PbCuPr (P63/mmc) by DFT (r2SCAN) -> volume 24.9 Å³ per atom
NaCaScO3 (C2/m) by hybrid DFT (HSE06) -> calculated least direct gap 5.83 eV